PBE gives As2O6Sr [P-31m, #162] a calculated min. direct gap of 3.652 eV. LDA predicts that Hf3O8Sn [P-43m, #215] has a calculated min. direct gap of 3.956 eV.